Calculated properties

With HSE06 on r2SCAN geometries, we obtain for an H atom (neighbours Zn at 1.61 Å (which has 3 O), Zn at 1.71 Å (4 O); nearest O at 2.34 and 2.73 Å) at interstitial H (charge -1; as H on metal; nearest metals Zn at 1.6 Å, Zn at 1.7 Å, Zn at 2.9 Å, Zn at 3.1 Å and In at 3.3 Å) in underdense amorphous InGaZnO4 of density 5.53 g/cm³ (remark: such values missed their lab check, which had only other elements; a learned potential made the glass; usually not the lowest form at this charge) a ²H quadrupole coupling constant C_Q of 0.066 MHz and an electric field gradient asymmetry parameter of 0.56.